DFT results

B1 YN by LDA (remark: doubtful: it includes the strain energy of another functional's geometry) => energy of formation -2.11 eV per atom [observed: formation enthalpy = -71.5 kcal/mol (fcc, 298 K)]